a Si vacancy with added 2 H near the interface of nitrided SiO2 on 4H-SiC(11-20), 2.2 Å into the 4H-SiC from interface 1
functional: TASK
remark: one site in one model; one charge is only metastable; a broken-symmetry spin state; the same calculation in HSE06 missed its lab check
(+1/0) charge transition level above the VBM of 4H-SiC: -0.13 eV